1. GdCoPb2Si (Fmm2): r2SCAN density of electronic states g(E) within roughly 0.4 eV on either side of the Fermi level 0.426 states/eV per atom, spin polarization near EF -6.35 %, polycrystalline shear modulus in the Voigt-Reuss-Hill approximation 31.90 GPa, Young's modulus (Voigt–Reuss–Hill average) 84.24 GPa, maximum site-projected spin moment 7.133 Bohr magnetons, Poisson's ratio (Voigt–Reuss–Hill average) 0.320
2. YRu2GeC (Cmcm): HSE06 density of electronic states g(E) within roughly 0.4 eV on either side of the Fermi level 0.416 states/eV per atom